Calculated properties

Rb2ZnPu3O12 (P-1) was studied in r2SCAN+U, where its absolute value of eQV_zz/h at the zinc nucleus equals 4.48 MHz and its maximum zinc nuclear quadrupole resonance (NQR) frequency equals 1.24 MHz.